Compound & Case & Theory & Remark & Longest C-O bond length within the adsorbate [Å] & Al-H bond length within the adsorbate [Å] \\
\hline
AlH$_{2}$(acac) on the Al-terminated Ni$_{2}$Al$_{3}$(10$\bar{1}$1) slab & acac: acetylacetonate & rev-vdW-DF2 & a bond is so stretched that an adsorbate may be little more than its pieces & 1.49 & 1.59 \\